Simulation summary

Sr2Au4Ge3As (P-4m2)
functional: r2SCAN
resistivity × MFP, worst axis: 33.2 ×10⁻¹⁶ Ω m²

ScMn7Fe5 (Cm)
functional: r2SCAN
resistivity × MFP, worst axis: 33.0 ×10⁻¹⁶ Ω m²
transport spin polarization Pt: 39 %

NdCo12B6 (R-3m)
functional: r2SCAN
resistivity × MFP, worst axis: 18.0 ×10⁻¹⁶ Ω m²
transport spin polarization Pt: 55 %

SrRhZnGa (R3m)
functional: r2SCAN
resistivity × MFP, worst axis: 37.6 ×10⁻¹⁶ Ω m²

Mg5Rh4Bi (P4/mmm)
functional: r2SCAN
resistivity × MFP, worst axis: 19.6 ×10⁻¹⁶ Ω m²

Y6AgGe2 (P-62m)
functional: r2SCAN
resistivity × MFP, worst axis: 89.5 ×10⁻¹⁶ Ω m²
transport spin polarization Pt: 32 %

Ti4ZnAl5 (P4/m)
functional: r2SCAN
resistivity × MFP, worst axis: 23.4 ×10⁻¹⁶ Ω m²

Sc3RhAg2 (Cmmm)
functional: r2SCAN
resistivity × MFP, worst axis: 12.8 ×10⁻¹⁶ Ω m²

Y4CuPSe2 (P2/m)
functional: r2SCAN
resistivity × MFP, worst axis: 34.3 ×10⁻¹⁶ Ω m²

Li2PdAuCd4 (P4/mmm)
functional: r2SCAN
resistivity × MFP, worst axis: 10.9 ×10⁻¹⁶ Ω m²

Sr2RhCu (R3m)
functional: r2SCAN+rVV10
resistivity × MFP, worst axis: 41.6 ×10⁻¹⁶ Ω m²

YAg8Zn4 (I4/mmm)
functional: r2SCAN
resistivity × MFP, worst axis: 12.3 ×10⁻¹⁶ Ω m²

TiMoRh6 (P4/mmm)
functional: r2SCAN
resistivity × MFP, worst axis: 10.2 ×10⁻¹⁶ Ω m²

La4Ni3Ir (Pmm2)
functional: r2SCAN
resistivity × MFP, worst axis: 24.9 ×10⁻¹⁶ Ω m²

Sc2MgNi3 (P4/mmm)
functional: r2SCAN
resistivity × MFP, worst axis: 9.68 ×10⁻¹⁶ Ω m²

La3N2Br (P63/mmc)
functional: r2SCAN
resistivity × MFP, worst axis: 526 ×10⁻¹⁶ Ω m²